Computed values

Compound; System; Theory; Remark; E_ad (negative = bound) [eV]; ΔE_f [CH4(g)/H2(g) reference] [eV]
EtCpH adsorbed on Ni/Si-terminated NiSi(111); EtCpH: 1-ethylcyclopentadiene; r2SCAN+rVV10//rev-vdW-DF2; the same calculation in rev-vdW-DF2 missed its lab check; -2.35; 5.67